[r2SCAN meta-GGA] non-crystalline Ga-Zn oxide of metal composition Ga:Zn = 1:5, Zn atom (bonded to 4 O; 3.41 Å from the defect) at interstitial H (charge -1; as a hydroxyl; nearest metals Zn at 2.4 Å, Zn at 2.4 Å, Zn at 2.6 Å, Zn at 2.6 Å and Zn at 3.3 Å) (remark: such values missed their lab check; a learned potential made the glass; it may ionize in a larger cell; metals trap two of the electrons, and in HSE06 such forms are almost never as stable as charge +1; includes a lasting rearrangement of the glass): nuclear quadrupole coupling constant C_Q of ⁶⁷Zn = 29.7 MHz, EFG tensor asymmetry = 0.43